Simulation summary

1. Nb5P6 (P63/mcm): DFT-PBEsol formation energy -0.74 eV/atom
2. H12CuGeN2O6 (P-1): DFT-r2SCAN (remark: doubtful: it includes the strain energy of another functional's geometry) formation energy -0.88 eV/atom
3. monoclinic ordered Hf0.5Zr1.5Cu (P2/m): PET-OMat-S (machine-learned potential) formation energy -0.14 eV/atom
4. trigonal GaCuSe2 (P3m1): DFT-PBEsol formation energy -0.37 eV/atom [lab value: GaCuSe2 (I-42d): formation enthalpy = -316.6 kJ/mol]
5. rhombohedral ordered AlP0.6As0.2Sb0.2 (R3m): PET-OMAD-S (machine-learned potential) formation energy -0.41 eV/atom
6. trigonal ordered AlTe0.5Se0.25S0.25 (P31m): PET-MAD-S 1.6+D3(BJ) (machine-learned potential) formation energy -0.63 eV/atom
7. cubic perovskite CdKF3: DFT-PBE formation energy -2.42 eV/atom
8. Cu6GaGe (Pmm2): DFT-PBEsol formation energy -0.08 eV/atom